Calculations on cubic CuBaSi in P2$_1$3 with r2SCAN yield an elastic constant (C11) of 83.9 GPa, an elastic constant (C12) of 40.4 GPa and an elastic constant (C44) of 29.0 GPa.
With r2SCAN, we obtain for orthorhombic WTa in Cmmm an elastic constant (C44) of 95.1 GPa, an elastic constant (C55) of 82.7 GPa and an elastic constant (C66) of 54.0 GPa.
Calculations on CaY3Au2 in Pmc21 with r2SCAN yield an elastic constant (C11) of 93.1 GPa, an elastic constant (C12) of 49.9 GPa, an elastic constant (C13) of 43.6 GPa, an elastic constant (C22) of 98.5 GPa, an elastic constant (C23) of 49.9 GPa and an elastic constant (C33) of 73.7 GPa.
Calculations on orthorhombic IrSc$_3$O$_7$ in C222$_1$ with r2SCAN (remark: elastically unstable) yield an elastic constant (C44) of 82.2 GPa, an elastic constant (C55) of 98.1 GPa and an elastic constant (C66) of -5.9 GPa.